DFT results

At the rVV10 level, GaCl (gallium(I) chloride) [C2/m] ([100]–[010] shear strain: +3.6%) (remark: doubtful: it relaxed to a cell whose proportions differ from the given one's by over 8%) shows a strain energy of 1.196 meV/atom and a σ<sub>shear</sub> of 0.389 GPa.
According to r²SCAN+D3(BJ), ZrO<sub>2</sub> (zirconium(IV) oxide) [P4<sub>2</sub>/nmc] ([100]–[001] shear strain: +1.5%) has a strain energy of 0.269 meV/atom and a σ<sub>shear</sub> of 0.508 GPa.
According to PBEsol, KTlI<sub>2</sub> [R3m] (under uniaxial strain of +4.5% in the [11-20] direction, other dimensions fixed) has a strain energy of 4.703 meV/atom and a uniaxial stress σ (positive in tension) of 0.770 GPa.
According to PBEsol, Pb<sub>2</sub>CdS<sub>3</sub> [Immm] ((001) in-plane biaxial strain of +4.5%, no out-of-plane cell relaxation) has a strain energy of 39.91 meV/atom and a direction-averaged in-plane stress σ<sub>ip</sub> (positive for tension) of 5.416 GPa.
According to PBEsol, Mg<sub>2</sub>AgZn<sub>2</sub>Hg [C2/m] ((001) biaxial strain, ε = +0.75%) (remark: doubtful) has a strain energy of 0.968 meV/atom.
According to LDA, SnSi<sub>2</sub> [I-4m2] ((001) biaxial strain, ε = -1%) has a strain energy of 1.912 meV/atom and a direction-averaged in-plane stress σ<sub>ip</sub> (positive for tension) of -1.293 GPa.
At the rVV10 level, WOCl<sub>4</sub> (tungsten tetrachloride oxide) [I4] ((001) biaxial strain, ε = +0.5%) shows a strain energy of 0.107 meV/atom and a direction-averaged in-plane stress σ<sub>ip</sub> (positive for tension) of 0.145 GPa.
At the PBEsol level, γ-TaNO (under uniaxial strain of -4.5% in the [001] direction) shows a strain energy of 23.57 meV/atom and a uniaxial stress σ (positive in tension) of -11.83 GPa.
According to r²SCAN, ordered K<sub>0.4</sub>Li<sub>0.6</sub>I [C2/m] ([001]–[010] shear strain: +1.8%) has a strain energy of 0.263 meV/atom and a σ<sub>shear</sub> of 0.134 GPa.
At the r²SCAN level, ordered Cd<sub>0.4</sub>Hg<sub>0.4</sub>Zn<sub>0.2</sub>Se [R3m] ((10-10) biaxial strain, ε = -1.2%) shows a strain energy of 1.854 meV/atom and a direction-averaged in-plane stress σ<sub>ip</sub> (positive for tension) of -0.888 GPa.
At the PBEsol level, LiSrP [P-6m2] ((11-20) biaxial strain, ε = +1.2%) shows a strain energy of 2.030 meV/atom and a direction-averaged in-plane stress σ<sub>ip</sub> (positive for tension) of 1.214 GPa.
According to LDA, ScAlPAs [R3m] ((11-20) biaxial strain, ε = -0.5%) has a strain energy of 0.399 meV/atom and a direction-averaged in-plane stress σ<sub>ip</sub> (positive for tension) of -0.542 GPa.
According to PET-OMat-S+D3(BJ) (machine-learned potential), ordered AlP<sub>0.5</sub>Sb<sub>0.5</sub> [Pmc2<sub>1</sub>] ((001) biaxial strain, ε = -0.5%) has a strain energy of 0.576 meV/atom and a direction-averaged in-plane stress σ<sub>ip</sub> (positive for tension) of -0.768 GPa.
At the PET-OMat-S (machine-learned potential) level, infinite-layer CaCuO<sub>2</sub> ((110) biaxial strain, ε = +0.8%) shows a strain energy of 1.241 meV/atom and a direction-averaged in-plane stress σ<sub>ip</sub> (positive for tension) of 2.029 GPa.
According to SG4, ordered In<sub>0.5</sub>Ga<sub>0.5</sub>As<sub>0.25</sub>Sb<sub>0.75</sub> [Pmm2] ((100) biaxial strain, ε = -2%) has a strain energy of 6.667 meV/atom and a direction-averaged in-plane stress σ<sub>ip</sub> (positive for tension) of -1.801 GPa.
At the SevenNet-0 (machine-learned potential) level, VRuCoSi<sub>3</sub> [R3m] ((0001) biaxial strain, ε = +1%) shows a strain energy of 0.409 meV/atom and a direction-averaged in-plane stress σ<sub>ip</sub> (positive for tension) of 0.304 GPa.